Within HSE06-D3(BJ)//r2SCAN+rVV10 with a CCSD(T) cluster correction, the etch step (*O)3SiH + HF(g) + NH3(g) → (*O)3SiF + H2(g) + NH3(g) (HF replacing H, with NH3 as the proton's relay) on α-cristobalite SiO2(101) with 4.9 Si-H per nm² (cell area 1.63 nm²) (remark: r2SCAN+rVV10 missed its lab check on barriers; a higher saddle may lie on the way; the saddle covers only a later part of the step; the saddle covers only part of the step) is found to have an Ea,rev (from adsorbed products) of 1.74 eV.
(Al, Cl) co-doped anatase TiO2 (1 Al_Ti + 1 Cl_O in 16 f.u.) (energetically most favorable arrangement found, stress-free cell (P1), referred to ideal anatase axes with a ≤ b, mechanically clamped single-domain response at 0 K) was studied in r2SCAN+rVV10 with PBEsol's Born charges and ε∞ (remark: this method missed its lab check; the cell is polar, so this may be a frozen ferroelectric's response), where its smallest eigenvalue of the static dielectric tensor equals 26.6, its middle principal value of the diagonalised static permittivity tensor equals 48.6 and its static dielectric constant κ along the highest-permittivity principal axis equals 94.2.
CH3C(CH)CH2 adsorbed on Al/Ir-terminated IrAl(110) was studied in rev-vdW-DF2, where its Bader charge on the adsorbate (net) equals -0.63 e, its Δφ on adsorption at 1.02 nm² per adsorbate equals -0.59 eV and its harmonic ν_max of the adsorbate equals 3020 cm-1.
Interstitial Al in NiAl (space group Pm-3m) was studied in PBEsol + defect scattering theory (remark: not checked against measurements; a host atom left its site as it relaxed; may depend on the cell's size), where its residual resistivity increase per at.% of defects, dilute limit equals 11.0 μΩ cm per at.%.
The complex formed by an interstitial hydrogen atom and indium on the gallium site in wurtzite gallium(III) nitride (space group P6_3mc, hexagonal) (charge state -1, Cs symmetry) was studied in HSE06 at r2SCAN's lattice, where its average H–Ga bond length (2 bonds of the defect H, 72-site supercell, single k-point) equals 1.848 Å.
Within DD-RSH-CAM, vanadium on the carbon site in 3C-silicon carbide (space group F-43m, cubic) (remark: this method missed its lab check on levels) is found to have an emission linewidth at 300 K for hole capture by the +1 charge state of 0.43 eV.
The reaction Mo(NMe2)4 → C8H23MoN4* + H* (by C-H scission; Mo(NMe2)4 = tetrakis(dimethylamido)molybdenum) on pristine Mo(110) (lateral cell area 1.12 nm², under 10 Pa of gas) was studied in transition-state theory on optB88-vdW//r2SCAN+rVV10 (remark: r2SCAN+rVV10 missed its lab check on sticking probabilities; other bonds change too; the adsorbed molecule has a nearly broken bond; with estimated vibrations), where its Arrhenius activation energy of the reaction from the adsorbed state at 250 °C equals 0.40 eV and its decadic logarithm of the rate coefficient in s⁻¹ for reaction out of the adsorbed state at 250 °C equals 9.2.
Within PBE0-D3(BJ) on r2SCAN+rVV10 geometries, the reaction Si-H + HCl → Si-Cl + H2 of one molecule with one Si-H bond in non-crystalline SiC hydrogenated to 42 at.% H (cell formula Si40C44H60) (mean from a sample of 3 typical bonds) (remark: the same calculation in r2SCAN+rVV10 missed its lab check on reaction energies; the glass is a bond-switching model) is found to have a reaction energy (relative to the gas-phase molecule and pristine glass, by-product in the gas phase, negative if exothermic) of -0.33 eV.
The ligand transfer F* + SiCl4 → Cl* + SiFCl3, which hands Cl to the added Zr atom (originally bonded to 6 F) on β-ZrF4(100) with one ZrF4 adunit (1.54 nm² supercell) was studied in r2SCAN+rVV10, where its chlorine-zirconium distance in the transition-state geometry, for the bond that forms equals 2.55 Å, its silicon-fluorine distance in the transition-state geometry, for the bond that forms equals 1.78 Å, its interatomic Si-Cl distance in the activated complex (bond cleaved by the reaction) equals 2.37 Å, its interatomic F-Zr distance in the activated complex (bond cleaved by the reaction) equals 2.16 Å and its lower bound on the magnitude of the transition-state imaginary frequency equals 68 cm-1.
the reaction Co(CO)* → Co* + CO* on Co/Si-terminated CoSi(100) precovered with 13.7 Si per nm² (supercell area of 1.17 nm²) was studied in harmonic transition-state theory on rev-vdW-DF2 (remark: this method missed its lab check on clean surfaces' barriers; the barrier may be too high, as the path starts above the reactants' lowest state; the saddle has no imaginary mode on a rigid slab), where its log10 of the forward rate constant in s⁻¹ at 200 °C equals -3.5, its log10 of the forward rate constant in s⁻¹ at 300 °C equals -0.8 and its log10 of the forward rate constant in s⁻¹ at 400 °C equals 1.2.
Within ωB97M-V/SMD//B3LYP-D4, the intermediate in the aqueous cleavage of the Si-Ge bond of Si(OSiH3)2(GeH3)-GeH3 (a cluster model of SiGe under its native oxide) by water (3 further explicit waters, in pure water, direct path with no adduct; at this point: with the bond broken and a new group on the center) is found to have an intrinsic atomic orbital (IAO) charge on the Si center of 1.54 e and a leaving Ge atom charge (IAO) of -0.31 e.
Hf0.5Zr0.5O2 (polar orthorhombic Pca2₁) doped with Mg on 6.25% of the cation sublattice and charge-balanced by vacancies on 3.12% of O sites ((001) film, in-plane biaxial strain +2%, a single quasi-random Hf15Zr15Mg2O62 configuration) was studied in r2SCAN+rVV10, where its effective coordination number (ECN) of Mg equals 4.9, its mean bond length around Mg equals 2.083 Å, its effective coordination number (ECN) of Hf equals 6.5, its mean bond length around Hf equals 2.135 Å, its effective coordination number (ECN) of Zr equals 6.5 and its mean bond length around Zr equals 2.152 Å.
Within HSE06-D3//r2SCAN+rVV10, acetic acid adsorbed on bare β-Si3N4(0001) (coverage 0.67 per nm², reacted: split into C2H3O (on N and Si) and OH (on Si), 1 C-O bond opened) (remark: not checked against measurements; the surface is metastable, as it has a lower form; other products may be lower) is found to have a reactive adsorption energy relative to the gas-phase molecule (negative = exothermic) of -6.04 eV.
gaseous BCl3(NHMe2) (name: trichloro(dimethylamine)boron) was studied in ωB97X-D3(BJ), where its B(center)–Cl(ligand) distance equals 1.827 Å, its B–N distance equals 1.630 Å, its min ∠Cl-B-Cl equals 110 degrees, its maximum Cl–B–Cl valence angle equals 113 degrees, its min ∠Cl-B-N equals 106 degrees and its largest Cl–B–N bond angle equals 108 degrees.
Within r²SCAN, an O atom (bonded to 3 In at 2.04 to 2.07 Å) in amorphous oxide of In and Ga in the atomic ratio 3:1 (pristine, quenched model 3) (remark: such values missed their lab check; a learned potential made the glass) is found to have a ¹⁷O quadrupole coupling constant (C_Q) of 5.71 MHz and an EFG asymmetry parameter η of 0.23.
Magnesium on the aluminum site in zirconium trialuminide (space group I4/mmm, tetragonal) (Al 4e site, D0_23 structure) was studied in RPBE + defect scattering theory (remark: not checked against measurements), where its Tr(Δρ0)/(3c) (c → 0) equals 3.07 μΩ cm per at.%.
Within r2SCAN+rVV10, a gain peak (mostly the scissor of NH2 bonded to Al) in the infrared difference spectrum (after less before, reacting groups only, field normal to the surface, 20 cm-1 line width) of the step N-H* + MoO2Cl2 → N-MoO2Cl* + HCl on AlN(10-10) with 1 ML NH2 atop surface Al and 1 ML H atop surface N (one per site) (0.9 nm² surface cell) (remark: the product may have lower forms) is found to have a harmonic frequency of 1574 cm-1.
SrHfO3 in the perovskite structure with 1 H_i and 1 Hf-site Sc per 8 f.u. (stress-free P1 cell, most stable ordering found, pseudocubic frame with a ≤ b ≤ c) was studied in r2SCAN+rVV10 (remark: not checked against measurements), where its lattice parameter a equals 4.067 Å, its b-axis lattice constant equals 4.084 Å, its length of lattice vector c equals 4.089 Å, its volume per formula unit equals 67.90 Å^3, its average bond angle at anions shared by neighboring octahedra equals 156.9 degrees and its maximum deviation of the cell angles from 90° equals 0.4 degrees.
Within rev-vdW-DF2, atomic H adsorbed on Ru(0001) precovered with 1.3 (Cp) per nm² (1.59 nm² cell) (remark: this method missed its lab check on clean surfaces; the clean surface's cell may differ in width) is found to have a ΔΔE_ads vs. clean surface (positive = weaker binding) of 0.01 eV.
C5H9NO4 in an aqueous medium (singlet, protonated at amine N and carboxyl O; ligand, in any protonation state: L-glutamate) was studied in ωB97M-V/SMD//B3LYP-D4 with no outer waters, where its HOMO energy equals -9.943 eV, its E_LUMO (possibly a diffuse state) equals 0.902 eV, its Gibbs energy of solvation in a continuum solvent equals -165.8 kJ/mol and its dipole magnitude equals 13.66 D.
Within HSE06 on r2SCAN geometries, a Ga atom (bonded to 4 O; 3.92 Å from the defect) at an O vacancy holding one H (charge +1; as H on metal; the missing O was bonded to 3 Ga; nearest metals Ga at 1.8 Å, Ga at 2.2 Å, Ga at 2.4 Å, Ga at 3.3 Å and Ga at 3.5 Å) in amorphous oxide of Ga and Zn in the atomic ratio 5:1 (remark: such values missed their lab check; a learned potential made the glass) is found to have a C_Q(⁷¹Ga) of -16.1 MHz.
the Ruddlesden-Popper phase Sr3Ti2O7 with 2 La-for-Sr and 2 Al-for-Ti substitutions per 2 formula units (lowest arrangement found, stress-free, space group Cmcm, the ideal Ruddlesden-Popper cell's axes a ≤ b) was studied in r2SCAN+rVV10 (remark: not checked against measurements), where its lattice parameter a equals 3.820 Å, its b-axis lattice constant equals 3.820 Å, its length of lattice vector c equals 20.220 Å, its volume per formula unit equals 147.51 Å^3 and its average bond angle at anions shared by neighboring octahedra equals 174.2 degrees.
A Si atom (bonded to 3 C at 1.98 to 2.00 Å; 0.0 Å from the defect's centre; 0.5 Å into the 4H-SiC from the interface at the Si face (0001) of 4H-SiC) at a Si dangling bond (backed by three C) (charge -1; 0.5 Å into the 4H-SiC from the interface at the Si face (0001) of 4H-SiC) in a stack of model 2 of a 4H-SiC slab with SiO2-covered polar surfaces was studied in HSE06 ΔSCF (remark: atoms' shifts narrowly missed their lab check; one small model of the interface; the frozen core made Si's shifts 12% too large in test molecules), where its Si 2p binding energy shift with respect to the average in the interior of defect-free 4H-SiC equals -2.26 eV.
a single Rh adatom at a B-type step on Rh(111) with Ru in every other edge site was studied in transition-state theory on r2SCAN+rVV10 with PBEsol's prefactor (remark: this method missed its lab check on barriers; the slab's magnetism may be an artefact; the added element's arrangement is assumed; only a scale, as the barrier is under 3 kT), where its intralayer hop rate per path on the terrace, 400 °C equals 1.2e+11 s⁻¹.
Within ωB97M-V//ωB97X-D3(BJ), the gas-phase dissociation Rh(EtCp)(CO) → Rh(EtCp) + CO (remark: not checked against measurements; far from the other functionals; a ground state's spin is unsure) is found to have a bond dissociation energy (BDE) at 0 K of 1.79 eV.
the Ge–Xe pair (neutral atoms, isolated) (lowest electronic state found, relative to the separated-atom limit) was studied in scalar-relativistic MP2 (remark: not checked against measurements), where its energy relative to the separated atoms at R = 2.2 Å equals 2.142 eV, its energy relative to the separated atoms at R = 2.4 Å equals 0.882 eV, its energy relative to the separated atoms at R = 2.6 Å equals 0.285 eV, its energy relative to the separated atoms at R = 2.8 Å equals 0.017 eV and its energy relative to the separated atoms at R = 3 Å equals -0.089 eV.
The complex formed by carbon on the oxygen site and carbon on the oxygen site in HZO (space group Pc, monoclinic) (polar orthorhombic phase, Hf and Zr in alternate (001) planes, charge 0, on the O site with 2 Hf at 2.12 to 2.24 Å and 2 Zr at 2.15 to 2.26 Å and the O site with 2 Hf at 2.13 to 2.25 Å and 2 Zr at 2.13 to 2.26 Å, atom: Zr with 5 O at 2.05 to 2.28 Å and 2 C at 2.18 to 2.19 Å, 2.2 Å from the defect) was studied in PBEsol ΔSCF on r2SCAN geometries (remark: such values missed their lab check, which had only other elements; less sure, as charge may have moved towards the hole), where its change in zirconium 3d binding energy from its perfect-crystal value equals -1.56 eV.
Within r2SCAN+rVV10, polar orthorhombic (Pca21) ZrO2 with Y on 12.5% of the cation sites and F on 6.25% of the anion sites (stress-free, one quasi-random Zr28Y4O60F4 cell, uniform polarization reversal with the polar and spacer layers swapping roles) is found to have a volume per cation site (TS) of 34.92 Å^3 and a computed bandgap energy (at the transition state) of 4.37 eV.
Within r2SCAN+rVV10, the reaction OH(surface) + HF(g) → F(surface) + H2O(g) on hydroxylated α-Al2O3(0001) with 15.3 bridging OH/nm², after substitution of 10.2 OH/nm² by F (1.37 nm² supercell) (remark: not checked against measurements) is found to have an average reaction energy from zero to this coverage of -0.55 eV and a mean energy of reaction for raising the coverage from 5.1 per nm² to this value of -0.41 eV.
the gas-phase reaction CH3CH(CH3)NC(CH3)NC(CH3)CH3 → CH3CH(CH3)NCCH2 + CH3C(CH3)NH was studied in rev-vdW-DF2//PBE0-D3(BJ) (remark: not checked against measurements), where its enthalpy change for the reaction at 298 K equals 124.0 kJ/mol.
Within DD-PBE0 + transition-state theory with r2SCAN prefactors, oxygen vacancy (V_O) in amorphous gallium zinc oxide with Ga:Zn = 2:1 (independent structural model 7 with 168 atoms) (remark: a learned potential made the glass; not checked against measurements; corrected for the glass's own relaxation) is found to have an activation energy for defect diffusion (charge +2, 100–400 °C) of 1.88 eV and a common logarithm of the pre-exponential diffusion constant D₀ in cm² s⁻¹, charge state +2, 100 to 400 °C of -1.5.
Within harmonic transition-state theory on r2SCAN+rVV10//rev-vdW-DF2, *Co(CH2CHCH2) + *O → *Co(CH2CHCH) + *OH on Co(0001) (remark: the same calculation in rev-vdW-DF2 missed its lab check on barriers) is found to have a log₁₀(k1/s⁻¹), forward step, per site with θ = 1 for each adsorbed reactant, T = 200 °C of 3.6, a log₁₀(k1/s⁻¹), forward step, per site with θ = 1 for each adsorbed reactant, T = 300 °C of 5.2, a log₁₀(k1/s⁻¹), forward step, per site with θ = 1 for each adsorbed reactant, T = 400 °C of 6.4 and a common logarithm of the rate constant of the back reaction in s⁻¹ per site, at 300 °C and unit coverages of 4.0.